Computed values

* AuI3Na [C2/m, monoclinic], (100) facet, 11.0 Å film: GGA-PBEsol specific surface energy 0.07 J/m2
* CdMgSSe [Cm, monoclinic]: HISS computed band-gap energy 3.04 eV